[HSE06] Hf2TiS6 [C2/m]: theoretical smallest direct gap = 1.372 eV